Computed values

crystal & space group & system & functional & remark & result \\
\hline
amorphous Ga-Zn mixed oxide with a molar Ga-to-Zn ratio of 1:2 & - & Zn atom (bonded to 4 O; 3.60 Å from the defect) at an O vacancy holding two H (charge 0; as two H on metals; the missing O was bonded to 1 Ga and 3 Zn; nearest metals Ga at 1.8 Å, Zn at 2.1 Å, Zn at 2.2 Å, Zn at 3.1 Å and Zn at 3.2 Å) & r2SCAN & not checked against measurements; a learned potential made the glass; includes a lasting rearrangement of the glass; with the core hole its sign may differ & Zn 1s BE shift (initial state only) vs. mean Zn BE of the defect-free film -0.01 eV; Zn 1s BE shift (initial state only, same atom, defective minus pristine) -0.06 eV \\
ZrCl4 adsorbed on GaN(0001), with three Cl for every four top Ga atoms & - & coverage 0.95 per nm², intact & r2SCAN+rVV10 & not checked against measurements; the slab has an unscreened polarization field; a bond of the surface opens & E_ads (negative for stable adsorption) -0.51 eV \\
α-quartz SiO2(0001), F coverage 9.7 nm⁻², following replacement of 2.1 O nm⁻² with 2 F per replaced O & - & reaction O(surface) + F2(g) → 2 F(surface) + 1/2 O2(g), 1.44 nm^2 surface supercell & RPBE//r2SCAN+rVV10 & not checked against measurements & ΔEr averaged over coverage from 0 to this value -3.68 eV \\
single Si vacancy in the near-interface region of Si3N4 on (001)-oriented Si & - & 9.3 Å from interface 1 into the Si, bonded to 4 Si atoms & HSE06 & one site in one model & net spin magnetic moment in charge state 0 0.00 Bohr magnetons; shortest Si–Si internuclear distance across the vacancy with defect charge q = 0 2.89 angstrom \\
GaAs(110) with all Ga on-top sites singly occupied by OH and all As on-top sites by H & - & band of the Si-O stretch of O bonded to Ga and Si (mixed with the Ga-O stretch of O bonded to Ga and Si; one mode per cell) at the reacting site after the step O-H* + SiMe3(NMe2) → O-SiMe3* + HNMe2, supercell cross-section 1.4 nm² & PBEsol & not checked against measurements; the product may have lower forms & absolute IR intensity A per cell (E-field perpendicular to the surface) 200 km/mol \\
indium phosphide InP & F-43m, cubic & gallium on the indium sublattice at the P-core 90° Shockley partial dislocation, Burgers vector 1/6⟨112⟩, line along ⟨110⟩, glide plane (111), core structure: glide set, with the double-period reconstruction, one defect per 16.7 Å of line & HSE06 on r2SCAN geometries & the same calculation in r2SCAN missed its lab check in Si & binding energy to the dislocation (positive = attractive) at a Fermi level 0.55 eV above the VBM 0.19 eV; binding energy to the dislocation (positive = attractive) at a Fermi level 1.35 eV above the VBM 0.19 eV \\
magnesium oxide MgO & - & Sc_Mg–Li_Mg center, charge +1, spin 1/2, about Cs symmetry, nucleus: Sc with 6 O at 2.06 to 2.13 Å, part of the defect, 3.6 Å from the atom with the most spin & HSE06 & HSE06, which gave the structure, may spread the hole too far & integrated spin magnetization in the atom's Voronoi volume -0.001 electrons; d-orbital spin population in the atom's PAW sphere -0.001 electrons \\
AlN(0001) otherwise covered with H & - & reaction SiH2Cl2(g) + NH2* → NH(SiH2Cl)* + HCl(g) (exchange with a surface group; the molecule's Si atom gives one of its own H atoms to the leaving group, and takes the surface's) at a surface Al atom, H on three top atoms in four, a neighbouring Al bears H, 1.00 nm² cell & r2SCAN+rVV10 & its k-points omit Γ, so the gap may be too wide; the surface rearranged as it relaxed & E_HOMO − E_vac of the slab before the reaction step -7.56 eV; E_LUMO − E_vac of the slab before reaction -3.35 eV; position of the slab's highest filled level on the vacuum scale following the reaction and release of any volatile product -7.04 eV; slab LUMO energy relative to vacuum after the reaction step (any gaseous product removed) -3.09 eV \\
monoclinic ZrO2 & - & Sc_Zr–C_O center, lowest formation energy configuration for each q & HSE06 & the supercell may bias an open shell's anisotropy; not checked against measurements & lowest principal value of the defect elastic dipole, q = +1, Fermi energy at the valence-band maximum (expansion positive) 0.2 eV; intermediate principal value of the force dipole tensor (elastic dipole, positive for dilation of the crystal) in the +1 charge state, EF at the valence band top 1.3 eV; largest elastic dipole eigenvalue at charge +1, Fermi energy at the valence-band maximum (positive if the lattice expands) 7.7 eV \\
gas-phase dissociation Ge(OH)(dmap)⁺ → Ge(OH) + dmap⁺ (rearranged) & - & dmap: 1-dimethylamino-2-propoxo & ωB97M-V//ωB97X-D3(BJ) & not checked against measurements & dissociation energy at 0 K 1.13 eV \\
a single Si adatom on monolayer 1T-HfSe2 & - & - & r2SCAN+rVV10 & may depend on the cell and k-mesh & d_min(adatom–Se) at the lowest-energy adsorption site 2.48 angstrom; height above the topmost atom of the clean surface at the most stable adsorption site 1.21 angstrom; Bader partial charge at the energetically preferred site 0.84 e; absolute Hirshfeld spin moment of the adatom at its most stable site 0.04 Bohr magnetons \\
the aqueous cleavage of the Ge-Ge bond of Ge(GeH3)(OH)2-GeH3 (a cluster model of germanium) by HF2⁻ & - & no further explicit waters, etchant at 1 mol/L, associative path & ωB97M-V/SMD//B3LYP-D4 & this method missed its lab check; the change with temperature is unreliable; with so few waters the barrier may be far off; ωB97M-V's barriers for Ge and SiGe are far above those from measured etch rates & Gibbs free energy of activation ΔG‡ at 80 °C for the greatest climb from the reactants or any previously reached minimum 108.4 kJ/mol; log10 of the pseudo-first-order Eyring rate constant per bond in s⁻¹ at 80 °C and 1 mol/L etchant -3.2 \\
(2×1)-reconstructed Si(100) surface with each dimer capped by one NH2 and one H and all NH2 on the same side of the row & - & band of the Si-H stretch of SiH bonded to three Si (one mode per cell) at the reacting site before the step N-H* + Hf(NEtMe)4 → N-Hf(NEtMe)3* + HNEtMe, supercell cross-section 1.2 nm² & r2SCAN+rVV10 & - & avg. bond length (stretching bonds) 1.498 angstrom; longitudinal Cartesian force constant between the bonded atoms 15.5 eV/Å² \\
gaseous CoCp(CO)(N2) & - & name: carbonyl(cyclopentadienyl)(dinitrogen)cobalt & G0W0@ωB97X-D3(BJ)//ωB97X-D3(BJ) & not checked against measurements; a ground state's spin is unsure & binding energy of the occupied level numbered 13 from the HOMO, degenerate sets counted once 16.3 eV; binding energy of the occupied level numbered 14 from the HOMO, degenerate sets counted once 17.8 eV; binding energy of the occupied level numbered 15 from the HOMO, degenerate sets counted once 18.2 eV; binding energy of the occupied level numbered 16 from the HOMO, degenerate sets counted once 18.5 eV; binding energy of the occupied level numbered 17 from the HOMO, degenerate sets counted once 19.9 eV; binding energy of the occupied level numbered 18 from the HOMO, degenerate sets counted once 22.8 eV \\
β-Ga2O3 (space group C2/m) doped with 1.6×10²¹ cm⁻³ Ta (4.17% substitution on the Ga sublattice) & - & neutral dopant in a periodic supercell, site coordinated by 6 O, undoped r2SCAN lattice parameters, Cs site symmetry, without SOC & r2SCAN & not checked against measurements & total moment μ_tot per dopant 1.02 Bohr magnetons; local spin moment m_Ta 0.72 Bohr magnetons; moment carried by the atoms neighbouring tantalum 0.00 Bohr magnetons \\
W(110)-(2×1)-O with O in threefold hollows at half-monolayer coverage & - & band of the antisymmetric W-O stretch of O bonded to Si and three W (the lower in wavenumber of 2 such; one mode per cell) at the reacting site after the step SiMe3(NMe2) → SiMe3* + NMe2*, supercell cross-section 1.1 nm² & r2SCAN+rVV10 & not checked against measurements; the product may have lower forms & absolute IR intensity A per cell (E-field perpendicular to the surface) 0.0 km/mol \\